| Formula | Space group | Method | Result |
|---|---|---|---|
| Ca$_2$NpTaN$_5$ | Cmc2$_1$ | r²SCAN | absolute local spin moment on Np including SOC 1.01 Bohr magnetons |
| Ta$_5$P$_4$ | I4/m | r²SCAN | Im ε$_{inter}$ at ħω = 0.5 eV 52; Im ε$_{inter}$ at ħω = 0.75 eV 48; Im ε$_{inter}$ at ħω = 1 eV 31; Im ε$_{inter}$ at ħω = 1.25 eV 27; Im ε$_{inter}$ at ħω = 1.5 eV 28; Im ε$_{inter}$ at ħω = 2 eV 18 |
| ZrNi$_4$Zn$_3$ | Pmma | r²SCAN | avg. Bader charge (Zr) 1.52 e; avg. Bader charge (Ni) -0.47 e; avg. Bader charge (Zn) 0.13 e |
| RbCuMgF$_6$ | Imma | r²SCAN | cell volume per atom 14 Å³/atom |